ZrTi$_3$As$_4$ [P3m1] by isotropic Eliashberg theory in r2SCAN -> isotropic Eliashberg T$_c$ (r2SCAN, SOC-corrected where applicable) 0.0 K
KSb$_3$O$_4$Cl$_2$ [Amm2] by Boltzmann equation in r2SCAN+rVV10 -> wave-like tunneling fraction of the lattice thermal conductivity at room temperature from the Boltzmann transport equation with r2SCAN 13.49 %, anisotropy factor κ$_{lat}$(max)/κ$_{lat}$(min) at room temperature from the BTE with the r2SCAN meta-GGA 3.35, lattice contribution to the thermal conductivity along the least conducting axis at room temperature, calculated by solving the BTE with the r²SCAN functional 1.01 W m-1 K-1, mean ratio of phonon line width to phonon frequency at room temperature (DFT-BTE, r2SCAN) 4.80 %, r2SCAN BTE lattice thermal conductivity at room temperature, averaged over x, y and z 2.54 W m-1 K-1
Ir$_7$Pt [R$\bar{3}$m] by r2SCAN+rVV10 -> magnetic moment 0.0 μB per atom
SrIn2O4 [Pnma] by r2SCAN+rVV10 -> crystal density 6.87 g/cc, signed distance to the hull of all other phases (positive above) -79 meV per atom, cohesive energy 4.95 eV atom⁻¹
CuVO$_4$ [Imma] by strained cells' levels (r2SCAN, without spin-orbit coupling) -> CBM deformation potential E$_{def}$ 3.7 eV
Na$_6$GaGe$_2$ [R$\bar{3}$m] by r2SCAN+rVV10 -> charge-current spin polarization P$_j$ (majority spin positive) 0.00 %, root-mean-square band velocity at E$_F$ 6.32 10⁵ m/s, lowest plasma frequency ω$_p$ along any direction 1.83 eV, product of bulk resistivity and electron mean free path 36.6 10⁻¹⁶ Ω m², product of bulk resistivity and mean free path along the most favourable axis 17.5 10⁻¹⁶ Ω m², ρ$_{0λ}$ along the worst transport axis 80.3 10⁻¹⁶ Ω m²
palladium monosilicide (PdSi) [P2$_1$3] by r2SCAN -> formation enthalpy -0.3 eV atom⁻¹ [experiment: PdSi (Pnma): formation enthalpy = -57.7 kJ/mol (298 K)]
Mg2CoAl8 [P4/mmm], (101) surface, no spin by r2SCAN -> surface energy 1.2 J m⁻²